compound & symmetry & theory & formation energy per atom [eV atom⁻¹] \\
\hline
Hf4 Pd1 & I4/mmm & PET-MAD-S 1.6 (machine-learned potential) & -0.3 \\
Hf1 In1 Ir1 Mg1 & F-43m & PET-OMAD-S (machine-learned potential) & -0.4 \\
In2C3 & C2/m & optPBE-vdW & 0.7 \\
Ge4 Rh4 Sc1 Ti1 & Cmmm & r²SCAN & -0.6 \\